KZn2UCl8 [R-3] by r²SCAN+U => mean atomic volume 28.1 Å^3/atom